compound & theory & remark & conduction band offset (Be$_{0.9}$In$_{0.1}$O$_{1.05}$ minus 4H-SiC) [eV] \\
\hline
a-Be$_{0.9}$In$_{0.1}$O$_{1.05}$/4H-SiC interface & r2SCAN with hybrid band edges & a learned potential made the glass; this method failed a lab check: barrier for electrons & 0.520 \\